DFT results

zinc blende gallium arsenide (F-43m), Si atom occupying a Ga lattice site paired with a Ga-site vacancy, charge -1, spin 1/2, about C1 symmetry, nucleus: As with 4 Ga at 2.45 to 2.48 Å, 4.08 Å from the atom with the most spin by PBEsol on HSE06 geometries (remark: the isotropic part lacks core polarization; in a test radical the isotropic part was over 25% off the all-electron value) → isotropic ⁷⁵As hyperfine coupling a 15.7 MHz, axial ⁷⁵As hyperfine coupling b (A∥ = a + 2b) 15.3 MHz
α-quartz silica, As atom occupying a Si lattice site paired with a Ga atom occupying a Si lattice site, charge +1, spin 1/2, about C1 symmetry, nucleus: As with 4 O at 1.65 to 1.68 Å, part of the defect, 4.39 Å from the atom with the most spin by r²SCAN on HSE06 geometries (remark: HSE06, which gave the structure, may spread the hole too far; the isotropic part lacks core polarization; in a test radical the isotropic part was over 25% off the all-electron value) → isotropic ⁷⁵As hyperfine coupling a -3.39 MHz, axial ⁷⁵As hyperfine coupling b (A∥ = a + 2b) 0.10 MHz